Simulation summary

SCAN predicts that tetragonal Cd$_{2}$PAt [I$\bar{4}$2d, #122] has a volume of 32.8 Å³/atom.
PET-MAD-S 1.6 (machine-learned potential) gives tetragonal YRh$_{2}$NiB [P4/mmm, #123] (-2% [100] uniaxial strain) a volume of 13.9 Å³/atom.